First-principles data

| Formula | Space group | System | Theory | Chroma C* | Share of sunlight that a flat surface absorbs [%] | Transmittance of daylight through a film 10 nm thick [%] | Width of the hyperbolic range of photon energy [eV] | Contrast of the reflectance between polarisations at 633 nm [points] |
|---|---|---|---|---|---|---|---|---|
| rhombohedral LiTi2B2H2 | R-3m, #166 | wavelength: 633, thickness: 10 | PBEsol | 7 | 49 | 38 | 0.00 | 1 |
| orthorhombic Ca2Pd | Pnma, #62 | wavelength: 633, thickness: 10 | PBEsol | 19 | 39 | 47 | 0.00 | 7 |